Simulation summary

crystal, symmetry, system, functional, calculated minimum direct energy gap [eV]
YScO4, Cm, at 3 GPa, DFT (LDA), 3.728